Calculated properties

compound	space group	case	theory	remark	result
gas-phase dissociative electron attachment e⁻ + SnMe3Ph → SnMe2Ph + CH3⁻	-	-	B2GP-PLYP-D3(BJ)//ωB97X-D3(BJ)	not checked against measurements	thermodynamic threshold energy at 0 K 2.95 eV
intermediate in the gas-phase reaction PtCl2(CO)2 + SiH4 → Pt(SiH3)Cl(CO)2 + HCl	-	S = 0, has the new Pt–Si bond and the Pt–Cl bond to be cleaved, lacks the other reacting bonds	r²SCAN-D4//ωB97X-D3(BJ)	not checked against measurements	H(298 K) − ΣH(free reactants, 298 K) 53.0 kJ mol⁻¹
freestanding rutile-type GeO2 (P42/mnm) nanosheet with (110) faces and a thickness of 2 cation layers	-	bare surfaces	PBEsol on r²SCAN+rVV10 geometries	not checked against measurements	specific surface energy (mean of both faces) 0.81 J/m2; energy relative to bulk rutile (P42/mnm) 453.1 meV per cation; absolute value of the vacuum-level discontinuity across the film 0.00 eV
reaction RhCp(CO)2* → RhCp(CO)* + CO* on Rh(111) precovered with 12.7 H per nm²	-	periodic surface cell of 1.57 square nanometres	harmonic transition-state theory on r²SCAN+rVV10//rev-vdW-DF2	the same calculation in rev-vdW-DF2 missed its lab check on clean surfaces' barriers; the slab's lower magnetic state isn't used; may be too fast, as any rise to the separated fragments isn't counted	lg(k_fwd/s⁻¹) at 200 °C 12.0; lg(k_fwd/s⁻¹) at 300 °C 12.2; lg(k_fwd/s⁻¹) at 400 °C 12.3; log10 of the reactive sticking coefficient at 300 °C, neglecting site blocking by the layer 0.0
zinc selenide	-	substitutional Y on the Zn site (Y_Zn), Δμi = 0 for all elements, relative to the elemental phases	HSE	a hybrid suits this metal reservoir poorly; not checked against measurements	defect formation energy at mid-gap -1.72 eV; energetically most favorable charge state, Fermi level halfway between VBM and CBM 1 e; formation energy at the VBM for charge state +1 -2.93 eV
F on O's site in amorphous In-Zn oxide (In:Zn = 2:1)	-	at an O site originally bonded to In at 2.10 Å, In at 2.18 Å, In at 2.26 Å, In at 2.26 Å, Fermi level at the conduction band minimum, against ½F2 and ½O2	HSE	a learned potential made the glass; not checked against measurements; one site in one model	formation energy of the defect in the +1 charge state -1.60 eV
aqueous [Zr(H3SiO4)(OH)4(H2O)]⁻	-	distorted octahedral, singlet, ligand bound by 1 O, protonated at O ×3; ligand, in any protonation state: silicate	ωB97M-V/SMD//B3LYP-D4 with no outer waters	-	Wiberg bond index between Zr and the ligand O atom 0.60; lowest Wiberg index between zirconium and a hydroxo ligand 0.58; maximum zirconium–hydroxide bond order (Wiberg) 0.80; Zr–O(water) Wiberg bond order 0.21
gas-phase reaction Ge(OtBu)4 + HF → GeF(OtBu)3 + tBuOH	-	-	r²SCAN-D4//PBE0-D3(BJ)	not checked against measurements	reaction enthalpy at 298 K -27.3 kJ mol⁻¹
oxidation of the Si-Si bond in the silicon cluster model Si(SiH3)2(OH)-SiH3 by Br2 in aqueous solution	-	oxidation in a single elementary step, 1 molar etchant, 3 more waters included explicitly	ωB97M-V/C-PCM//B3LYP-D4	this method missed its lab check	ΔG‡ at 25 °C (maximum rise in G from the reactants or any prior minimum) 79.4 kJ mol⁻¹; log10 of the Eyring rate constant per bond (s⁻¹) at 25 °C and 1 M etchant -1.1
electron-attachment-induced cleavage of vapor-phase CH2FCl into neutral CH2Cl and the atomic fluorine anion	-	-	ωB97M-V//ωB97X-D3(BJ)	not checked against measurements	thermodynamic threshold energy at 0 K 1.36 eV
tetragonal titanium trialuminide	No. 139	N bound to the Al vacancy, lowest in energy of the symmetry-distinct Al sites, N coordination: 3 Al + 2 Ti, incl. vacancy formation relative to elemental Al, NH3 reacting to give trapped N and free H2	r²SCAN	not checked against measurements	solution energy E_sol excluding zero-point energy 1.59 eV; heat of solution with zero-point correction 1.17 eV
wurtzite AlN with 83.3% Ga on the cation sublattice	-	zero stress, one Ga40Al8N48 SQS supercell, coherent switching path through the planar layered-hexagonal structure	GGA-PBEsol	not checked against measurements	switching barrier Eb 437.6 meV per formula unit; energy of the polarization-reversed state with respect to the starting state, for a fixed dopant arrangement 0.0 meV per formula unit
beta-silicon nitride	-	substitutional Os on the Si site (Os_Si), μ_tot(q = -1) = 1 μB, μ_tot(q = -2) = 0 μB, q = -2 in a metastable atomic configuration	HSE	one charge is never the lowest (negative U)	mass-weighted atomic displacement between the relaxed -1 and -2 charge states 2.33 amu^½ Å; largest shift in atomic position between the relaxed -1 and -2 charge states 0.14 Å
oxidative addition reaction Co(CO)3 + HCl → CoHCl(CO)3 in the gas phase	-	-	r²SCAN-D4//ωB97X-D3(BJ)	the same calculation in ωB97M-V missed its lab check on activation energies	enthalpy barrier at 298 K with respect to the free reactants on the doublet potential energy surface -26.9 kJ mol⁻¹
the gas-phase reaction WF5(OMe) → WF5 + OMe	-	-	ωB97M(2)//PBE0-D3(BJ)	not checked against measurements	bond dissociation enthalpy (BDE) at 298 K 383.7 kJ mol⁻¹
an isolated pair of neutral Ne and Co atoms	-	lowest electronic state found, relative to the separate atoms	scalar-relativistic PBE0	not checked against measurements	interatomic potential at 0.45 Å 729.6 eV; interatomic potential at 0.5 Å 523.3 eV; interatomic potential at 0.6 Å 289.5 eV; interatomic potential at 0.7 Å 173.5 eV; interatomic potential at 0.8 Å 108.9 eV; interatomic potential at 0.9 Å 68.56 eV
zinc-blende ZnS(110), with one H2S for each top Zn, a third of them split into SH and H	-	Hf atom (in Cl3Hf; bonded to 3 Cl, and to 3 S of the surface) of the adsorbed product of the step S-H* + HfCl4 → S-HfCl3* + HCl, coverage 0.82 × 10¹⁴ cm⁻²	PBEsol ΔSCF on r²SCAN+rVV10 geometries	not checked against measurements; the surface is metastable, as it has a lower form; the product may have lower forms; less sure, as electrons probably drifted into a level that the hole pulls down; less sure for a transition metal in a compound	ΔBE(Hf 4f7/2) vs. gas-phase HfCl4 (reference Hf bonded to 4 Cl) -2.41 eV
dissociation of adsorbed C2H6 into 2 adsorbed CH3 on the Hf/N-terminated HfN(100) surface	-	-	optB88-vdW//rev-vdW-DF2	the same calculation in rev-vdW-DF2 missed its lab check; the program warned about an electronic state	intrinsic activation energy of the surface step, from the adsorbed reactant 2.18 eV; apparent activation barrier, referenced to the gas-phase reactant 1.82 eV
amorphous SiCN:H with a hydrogen content of 39 at.% (simulation cell Si36N22C28H54)	-	reaction Si-CH3 + H2 → Si-H + CH4 of one molecule with one Si-CH3 bond, single typical site, bond length 1.88 Å, first shell of target Si: 4 C, of leaving C: 3 H and 1 Si, angles to the bond at C: 107°, 113°, 115°	r²SCAN+rVV10	not checked against measurements; the glass is a bond-switching model	encounter complex energy relative to the infinitely separated molecule and glass -0.11 eV
bare NiSi(010), in the setting Pnma, whose b is the shortest axis	-	Sn atom (in Cl2Sn; bonded to 2 Cl, and to Si of the surface) of reacted SnCl4 (split into Cl2Sn (on Ni and Si) and 2 × Cl (on Si)), coverage 0.89 per nm²	RPBE ΔSCF on r²SCAN+rVV10 geometries	its lab check passed, but had no case like this; the thin slab distorts; the surface is metastable, as it has a lower form; its calibration, in a metal, may not carry over; other products may be lower	Sn 3d5/2 binding energy (referenced to the Fermi level, calibrated to one measured line) 485.62 eV
zinc-blende InAs	F-43m	Pt on In's site, with the pure elements as reservoirs	rev-vdW-DF2 with HSE06 band edges	not checked against measurements	defect formation energy at mid-gap 1.21 eV; energetically most favorable charge state, Fermi level halfway between VBM and CBM 1 e
[MoF5(OH)]⁻(aq)	-	octahedral, spin multiplicity 2	ωB97M-V/SMD//B3LYP-D4 with no outer waters	-	net atomic charge of molybdenum from intrinsic atomic orbitals 2.09 e; average intrinsic atomic orbital (IAO) charge per F ligand -0.58 e; IAO charge on the hydroxide ligand -0.18 e; partial charge on the most positive H atom from intrinsic atomic orbital analysis 0.459 e; integrated spin density on Mo 0.88
ZrF4 (β polymorph), (100) surface	-	reaction ZrI2* + F* + HI(g) → ZrI3* + HF(g) at a top Zr atom (originally bonded to 6 F), in-plane supercell area: 1.54 nm2	r²SCAN+rVV10	not checked against measurements	energy of reaction for ligand uptake 1.34 eV
wurtzite GaN	P63mc	interstitial Ni, charge +2, spin 1, about C3v symmetry, nucleus: Ga with 4 N at 1.91 to 2.01 Å and 1 Ni at 2.63 Å, 2.63 Å from the atom with the most spin, mean of 3 alike	HSE	the isotropic part lacks core polarization	isotropic hyperfine parameter a(⁶⁹Ga) -4.98 MHz; dipolar hyperfine coupling T(⁶⁹Ga) (A∥ = A_iso + 2T) 0.82 MHz